Simulation summary

formula & symmetry & method & calculated electronic band gap [eV] \\
\hline
MgNb3 & Pm-3m & r2SCAN meta-GGA & 0.00 \\